wurtzite (B4) ZnO with a bare (10-10) surface, surface Zn atom (bonded to 3 O, and to F of the adsorbate; 1.0 Å below the adsorbate-free surface's top heavy atom; Zn-O 1.92 to 1.97 Å, Zn-adsorbate F 1.97 Å) beside the adsorbed product of the step WF5* → WF4* + F* (earlier: WF6 dissociates at its bond to F), 0.75 nm⁻² coverage
functional: r²SCAN ΔSCF on r²SCAN+rVV10 geometries
remark: its lab check passed, but had no case like this; its calibration, in a metal, may not carry over; the product may have lower forms
core-level Zn 2p3/2 binding energy (from the vacuum level of the adsorbate-free surface, calibrated to one measured line): 1026.93 eV